First-principles data

[HSE06] BaSrAuSb (space group F-43m): calculated band gap = 0.91 eV
[HSE06] Sr4GeP4 (space group P-43n): calculated band gap = 1.75 eV